LaIrSn in P-62m was studied in r²SCAN, where its electrons per atom (filled shells, Sn 5s) equals 1.3, its band centre from the Fermi level (filled shells, Sn 5s) equals -7.62 eV, its electrons per atom (filled shells, Sn 5p) equals 2.7 and its band centre from the Fermi level (filled shells, Sn 5p) equals -2.93 eV.